Simulation summary

crystal; space group; case; theory; result
Mn-Ni-Al compound MnNi3Al2; I4/mmm; I4/mmm ordering, 67% unlike pairs; MACE-MPA-0 (machine-learned potential); "shear modulus (Hill average) 53.14 GPa; Young's modulus (Hill average) 143.3 GPa; highest zone-centre vibration of the computed cell 341.2 cm⁻¹; energy relative to the P4/mmm order -31.28 meV/atom; Poisson's ratio (Hill average) 0.348; longitudinal speed of sound in a polycrystal 5.934 km/s"
palladium boride (Pd5B); I4/mmm; +2.4% axial strain in the [110] direction; GGA-PBE; "lattice constant a 3.156 Å; lattice constant c 17.37 Å; density 10.42 g/cm³; mean distance to the nearest neighbour 2.254 Å; shortest distance from B to its first shell of neighbours 1.965 Å; longest distance from B to its first shell of neighbours 2.254 Å"